Relaxed structures from a DFT study of one impact of a neutral 50 eV Ar atom on hydroxylated monoclinic HfO2(-111), with 2.3 terminal OH and 2.3 bridging OH per nm², after 4.6 exchanges per nm² of OH for F; incident along the normal, aimed at a point 0.1 Å from the highest Hf atom, on a line that passes 1.88 Å from F 0.6 Å above the top and 0.10 Å from Hf 0.4 Å below the top

They can include metastable forms, forms that only their symmetry keeps from distorting, and reference structures, such as a clean host or a free molecule. Many lattices were held, and may come from another functional. Learned potentials proposed many of the starting structures, and made any amorphous part.

A slab after an impact (6 F, 6 H, 48 Hf and 96 O atoms), relaxed in r2SCAN with the first 39 atoms held:
156
Lattice="11.8704 0 0 -4.9449 11.0328 0 0 0 27.5" pbc="T T F"
H 5.751 0.775 2.004
H 0.148 4.439 2
H 6.411 8.122 2.001
O 6.536 0.742 2.556
O 0.933 4.409 2.553
O 7.196 8.091 2.554
H 7.313 2.317 2.789
H 1.708 5.995 2.787
H -3.897 9.674 2.787
O 7.827 3.063 3.194
O 2.221 6.74 3.193
O -3.384 10.418 3.194
O 10.59 0.437 3.717
O 4.985 4.115 3.717
O -0.62 7.793 3.717
O 4.18 0.523 3.891
O -1.425 4.201 3.891
O 4.84 7.878 3.891
O 1.743 1.992 4.309
Hf 9.5 2.307 4.263
O 8.008 5.67 4.308
Hf 3.895 5.984 4.263
O 2.403 9.348 4.307
Hf -1.71 9.662 4.263
Hf 6.26 0.164 4.485
O 8.253 0.694 4.528
Hf 3.756 2.563 4.468
Hf 0.655 3.841 4.484
O 2.648 4.372 4.528
Hf -1.849 6.241 4.467
Hf 6.92 7.519 4.484
O -2.957 8.05 4.527
Hf 4.416 9.918 4.467
Hf 0.508 0.409 4.787
Hf 6.774 4.087 4.787
Hf 1.168 7.764 4.787
O 5.817 2.115 5.188
O 0.213 5.793 5.187
O 6.478 9.47 5.187
O -0.558 2.246 5.382
O 5.706 5.922 5.383
O 0.101 9.599 5.386
O 8.51 3.205 5.735
O 2.907 6.885 5.738
O -2.697 10.558 5.741
O 3.71 2.792 6.438
O -1.892 6.48 6.438
O 4.368 10.147 6.435
O 6.627 0.158 6.814
O 1.025 3.84 6.819
O 7.289 7.513 6.814
O 0.206 0.3 6.955
O 6.47 3.976 6.957
O 0.866 7.654 6.957
Hf 5.489 1.98 7.308
Hf -0.119 5.663 7.309
Hf 6.154 9.337 7.305
O -1.394 4.081 7.54
O 4.215 0.401 7.561
Hf -0.263 2.294 7.581
Hf 6.001 5.97 7.578
O 4.875 7.758 7.554
Hf 0.396 9.647 7.585
O 9.641 1.67 7.748
Hf 8.524 3.498 7.753
O 4.034 5.348 7.75
Hf 2.92 7.178 7.755
O -1.565 9.024 7.763
Hf -2.688 10.85 7.762
Hf 8.383 0.098 8.007
Hf 2.78 3.776 8.013
Hf -2.828 7.458 8.018
O 8.044 5.483 8.349
O 1.78 1.8 8.355
O 2.435 9.159 8.356
O 7.241 1.956 8.541
O 1.637 5.641 8.546
O -3.971 9.314 8.54
O 4.495 2.857 8.892
O -1.117 6.531 8.896
O 5.152 10.218 8.876
O -0.257 2.661 9.604
O 6.004 6.318 9.605
O 0.403 10.005 9.618
O 8.878 3.559 9.953
O 3.279 7.245 9.97
O -2.33 10.902 9.971
O 8.061 0.024 10.148
O 2.454 3.708 10.145
O -3.154 7.391 10.152
Hf 1.459 1.73 10.477
Hf 7.728 5.399 10.468
Hf 2.111 9.083 10.482
O 0.19 0.153 10.636
O 0.845 7.504 10.643
Hf 7.582 2.023 10.747
O 6.454 3.821 10.658
Hf 1.973 5.704 10.743
Hf -3.64 9.384 10.779
Hf 4.502 3.205 10.907
Hf -1.108 6.897 10.913
Hf 5.167 10.588 10.884
O 5.649 1.403 11.012
O 0.044 5.102 11.011
O 6.289 8.771 10.979
Hf -1.254 3.533 11.189
Hf 5.019 7.192 11.187
Hf -0.598 10.873 11.203
O 9.635 1.553 11.512
O 4.021 5.2 11.527
O -1.591 8.89 11.553
O 3.212 1.676 11.689
O -2.391 5.359 11.68
O 3.882 9.04 11.728
O 0.486 2.611 12.067
O 6.75 6.27 12.063
O 1.12 9.907 12.09
O 7.662 2.5 12.74
O 2.06 6.216 12.743
O -3.594 9.834 12.779
O 5.569 10.682 13.007
O 4.862 3.28 13.089
O -0.742 6.974 13.095
O 10.297 3.443 13.322
O 4.674 7.09 13.313
O -0.924 10.784 13.341
Hf 9.385 1.444 13.647
Hf 3.775 5.12 13.65
Hf -1.86 8.808 13.669
O 3.123 10.932 13.758
O 2.481 3.575 13.905
O -3.122 7.237 13.921
Hf 4.315 9.124 13.907
Hf 3.607 1.732 14.02
Hf 0.506 2.966 14.014
Hf -1.972 5.42 14.02
Hf 6.771 6.605 14.01
Hf 1.17 10.323 14.028
O 1.649 1.144 14.247
O 7.941 4.812 14.247
Hf 6.607 3.212 14.26
Hf 1.011 6.907 14.271
Hf -4.688 10.58 14.327
O 2.407 8.559 14.392
O 5.734 1.284 14.542
O 0.14 5 14.536
O 6.376 8.58 14.458
O 11.131 1.439 14.732
O 5.515 5.05 14.75
O -0.072 8.738 14.739
F 8.264 2.293 15.239
F 2.672 5.993 15.246
F -2.986 9.67 15.267
F 4.942 10.233 15.517
F 3.657 2.171 15.903
F -1.952 5.81 15.912
